Cu [Fm-3m], decohesion at a (111) layer of niobium atoms substituting for copper, Nb coverage 4.52 atoms nm⁻² or 1 per 4 primitive 1×1 cells of the plane, no net cell charge, cut through a 2.06 Å interlayer gap, Nb embedded in the bulk before separation by r2SCAN => Bader charge on Nb 1.00 e, minimum Nb-Cu distance 2.527 Å, magnetic moment on the Nb atom 0.50 μ_B, out-of-plane expansion at the sheet 0.22 Å
a stack of monoclinic HfO2(010) between TiN(001) electrodes with 7.5 more O per nm², interface 1 by r2SCAN (remark: one small model of the interface) => N(Ti–O)/A across the electrode/oxide interface 22.5 per nm², mean length of Ti-O bonds joining the electrode to the oxide 1.97 Å